Computed values

ordered RbIBr1.5Cl0.5 [R3m, No. 160]; PET-MAD-S 1.6 (machine-learned potential); Voigt–Reuss–Hill shear modulus: 4.05 GPa; Young's modulus E in the Hill approximation: 10.83 GPa; ω_max(Γ) of the simulation cell: 225.7 cm⁻¹; alloy formation enthalpy from the R-3m parent compounds RbIBr2 and RbICl2: 2.539 meV atom⁻¹; polycrystalline Poisson's ratio ν (Hill average): 0.339; v_L (polycrystal): 2.059 km s⁻¹
W2NbAl [P42/mmc]; PET-OMAD-S (machine-learned potential); Voigt–Reuss–Hill shear modulus: 103.6 GPa; Young's modulus E in the Hill approximation: 267.0 GPa; elastic tensor component C11: 405.0 GPa; elastic tensor component C12: 113.3 GPa; elastic tensor component C13: 118.3 GPa; elastic tensor component C33: 381.9 GPa
Ti2PtAl5 [Cmmm, No. 65]; EAM (force field); Voigt–Reuss–Hill shear modulus: 31.71 GPa; Young's modulus E in the Hill approximation: 86.15 GPa; polycrystalline Poisson's ratio ν (Hill average): 0.358; v_L (polycrystal): 5.163 km s⁻¹; S-wave velocity of the polycrystalline material: 2.426 km s⁻¹; Debye temperature from elastic wave velocities: 320.0 K
CsNa2InCl6 [R3, No. 146]; PET-OMAD-S (machine-learned potential); Voigt–Reuss–Hill shear modulus: 7.33 GPa; Young's modulus E in the Hill approximation: 19.03 GPa; elastic tensor component C11: 24.54 GPa; elastic tensor component C12: 10.91 GPa; elastic tensor component C13: 9.89 GPa; elastic tensor component C33: 31.21 GPa
K2CaMgF6 [Fm-3m, No. 225]; PET-MAD-S 1.6 (machine-learned potential); Voigt–Reuss–Hill shear modulus: 31.80 GPa; Young's modulus E in the Hill approximation: 81.80 GPa; elastic tensor component C11: 134.8 GPa; elastic tensor component C12: 28.15 GPa; elastic tensor component C44: 22.20 GPa; polycrystalline Poisson's ratio ν (Hill average): 0.286
Hf2VTiN4 [Pmm2, No. 25]; SevenNet-0 (machine-learned potential); Voigt–Reuss–Hill shear modulus: 79.04 GPa; Young's modulus E in the Hill approximation: 216.1 GPa; polycrystalline Poisson's ratio ν (Hill average): 0.367; v_L (polycrystal): 6.113 km s⁻¹; S-wave velocity of the polycrystalline material: 2.800 km s⁻¹; Debye temperature from elastic wave velocities: 428.5 K
CuPt3 [Pmmm, No. 47]; PET-OMAD-S (machine-learned potential); Voigt–Reuss–Hill shear modulus: 58.34 GPa; Young's modulus E in the Hill approximation: 161.9 GPa; polycrystalline Poisson's ratio ν (Hill average): 0.387; v_L (polycrystal): 4.093 km s⁻¹; S-wave velocity of the polycrystalline material: 1.755 km s⁻¹; Debye temperature from elastic wave velocities: 243.7 K
In5AlSb6 [R3, No. 146]; DFT (PBEsol); Voigt–Reuss–Hill shear modulus: 21.35 GPa; Young's modulus E in the Hill approximation: 55.12 GPa; elastic tensor component C11: 74.86 GPa; elastic tensor component C12: 32.01 GPa; elastic tensor component C13: 23.40 GPa; elastic tensor component C33: 87.80 GPa
ordered K0.5Na1.5HOCl [Pm, No. 6]; MACE-MPA-0 (machine-learned potential); Voigt–Reuss–Hill shear modulus: 9.13 GPa; Young's modulus E in the Hill approximation: 24.07 GPa; ω_max(Γ) of the simulation cell: 3646 cm⁻¹; alloy formation enthalpy from the P21/m parent compounds K2HOCl and Na2HOCl: 13.66 meV atom⁻¹; polycrystalline Poisson's ratio ν (Hill average): 0.318; v_L (polycrystal): 4.114 km s⁻¹
GaAl3BAs5 [R3m, No. 160]; PET-OMat-S (machine-learned potential); Voigt–Reuss–Hill shear modulus: 42.35 GPa; Young's modulus E in the Hill approximation: 106.0 GPa; elastic tensor component C11: 128.9 GPa; elastic tensor component C12: 44.19 GPa; elastic tensor component C13: 35.01 GPa; elastic tensor component C33: 156.2 GPa
Na2AgAuSe2 [P-6m2, No. 187]; MACE-MPA-0 (machine-learned potential); Voigt–Reuss–Hill shear modulus: 7.66 GPa; Young's modulus E in the Hill approximation: 21.33 GPa; elastic tensor component C11: 78.12 GPa; elastic tensor component C12: 67.75 GPa; elastic tensor component C13: 15.74 GPa; elastic tensor component C33: 25.58 GPa
Na2Sn2O5 [C2/m]; MACE-MPA-0 (machine-learned potential); Voigt–Reuss–Hill shear modulus: 23.45 GPa; Young's modulus E in the Hill approximation: 61.59 GPa; polycrystalline Poisson's ratio ν (Hill average): 0.313; v_L (polycrystal): 4.657 km s⁻¹; S-wave velocity of the polycrystalline material: 2.429 km s⁻¹; Debye temperature from elastic wave velocities: 315.5 K
KHf2N3 [P-3m1, No. 164]; PET-OMAD-S (machine-learned potential); Voigt–Reuss–Hill shear modulus: 79.15 GPa; Young's modulus E in the Hill approximation: 199.9 GPa; elastic tensor component C11: 325.7 GPa; elastic tensor component C12: 103.4 GPa; elastic tensor component C13: 43.16 GPa; elastic tensor component C33: 257.0 GPa
ordered In0.125Ga0.5Al0.375N [R3m, No. 160]; PET-OMat-S (machine-learned potential); Voigt–Reuss–Hill shear modulus: 102.0 GPa; Young's modulus E in the Hill approximation: 254.1 GPa; elastic tensor component C11: 323.9 GPa; elastic tensor component C12: 94.07 GPa; elastic tensor component C13: 71.99 GPa; elastic tensor component C33: 371.8 GPa
NbTe2Br2 [P-1, No. 2]; SevenNet-l3i5+D3(BJ) (machine-learned potential) (remark: doubtful: it relaxed to a cell whose proportions differ from the given one's by over 8%); Voigt–Reuss–Hill shear modulus: 13.70 GPa; Young's modulus E in the Hill approximation: 35.31 GPa; polycrystalline Poisson's ratio ν (Hill average): 0.289
CaBiN [Pmmn, No. 59]; PET-OMAD-S (machine-learned potential); Voigt–Reuss–Hill shear modulus: 25.71 GPa; Young's modulus E in the Hill approximation: 66.29 GPa; polycrystalline Poisson's ratio ν (Hill average): 0.289; v_L (polycrystal): 3.532 km s⁻¹; S-wave velocity of the polycrystalline material: 1.923 km s⁻¹; Debye temperature from elastic wave velocities: 231.7 K